Calculated properties

Calculations on KLaHf2O6 (space group I-42m) with SevenNet-l3i5 (machine-learned potential) yield a formation energy of -3.3 eV per atom.
With LDA, we obtain for the (11-20) surface of α-Ta2C (space group P-3m1) (7.7 Å film) a near-Fermi-level density of states (DOS, window half-width ≈ 0.2 eV) of 0.643 states/eV per atom.
With PBEsol, we obtain for hafnium tin oxide (HfSnO₄) (space group #12) a density of 7.227 g/cm^3, a nearest-neighbor distance averaged over all atoms of 2.045 Å, a lattice parameter along the a axis of 11.28 Å, a b-axis length of 3.951 Å, a unit-cell edge length c of 7.951 Å and an angle between the a and c axes of the conventional cell of 110.5 deg.
Calculations on La2FeCoSi2 (space group P-4m2) with PBEsol yield a near-Fermi-level density of states (DOS, window half-width ≈ 0.4 eV) of 0.631 states/eV per atom.
Calculations on the (110) surface of chalcopyrite GaAgS₂ (t_film = 6.0 Å) with HSE06@PBE yield an E_vac − E_VBM of 6.8 eV.
With PBE, we obtain for a neutral Sn vacancy (site 1 of 2) in Cu5NiSn2 (space group Pmm2) (32-atom cell) a mean radial displacement of the defect's first coordination shell (positive outward) of -0.079 Å and a max. displacement of host atoms of 0.170 Å.
With PBE+D4, we obtain for zinc-blende GaSb a V/N of 29 Å^3/atom.
Calculations on the (100) surface of Ga₃NAs₂ (space group #44) (t_film = 3.7 Å) with PW91 yield a calculated bandgap energy of 2.0 eV.
Calculations on a freestanding sheet of niobium selenide (NbSe₂) (space group #194) (3 monolayers) with PBE+D3(BJ) yield a near-Fermi-level density of states (DOS, window half-width ≈ 0.2 eV) of 0.861 states/eV per atom.
Calculations on a freestanding sheet of SnTiS₂Se₂ (space group #6) (2 monolayers) with PBE+D3(BJ) (remark: doubtful) yield a vacuum work function of 5.7 eV.
Calculations on the (112̄0) surface of AlGaNP (space group #160) (t_film = 7.0 Å) with PBE+D4 yield a calculated direct band gap of 0.721 eV.
With PBE+D3(BJ), we obtain for BiSb₃Se₄Te₂ (space group #6) a minimum optical phonon frequency ω_min at the Γ point (imaginary modes negative) of 37.49 cm^-1.